DFT results

SrZn2AlSi in Imm2, at the lattice parameters of CaZn2AlSi by r2SCAN → mean distance to the closest neighbouring atom 2.621 Å, average distance from the Sr site to its 16 nearest neighbors 3.275 Å
monoclinic disilver carbonate, sheared by +1.5% between the [001] and [010] axes by r2SCAN → mean distance to the closest neighbouring atom 1.597 Å, shortest center-to-vertex distance in the C coordination polyhedron 1.282 Å, longest C bond length in the first coordination shell 1.296 Å